DFT results

According to r2SCAN, an O atom (bonded to 1 In and 2 Ga; 3.11 Å from the defect) (the lower in shift of 2 such) at an O vacancy holding one H (charge -1; as H on metal; the missing O was bonded to 3 In and 1 Zn; nearest metals Zn at 1.6 Å, In at 1.9 Å, In at 2.4 Å, In at 2.4 Å and Ga at 3.5 Å) in InGaZnO4 in the amorphous phase (remark: not checked against measurements; a learned potential made the glass; metals trap two of the electrons, and in HSE06 such forms are almost never as stable as charge +1; without the cell's charged background, about 0.2 eV higher per unit of positive charge; with the core hole its sign may differ) has an initial-state ΔBE(O 1s) vs. the O mean in the defect-free film of 0.00 eV and an initial-state O 1s core-level binding energy shift relative to the same atom in the defect-free structure of 0.12 eV.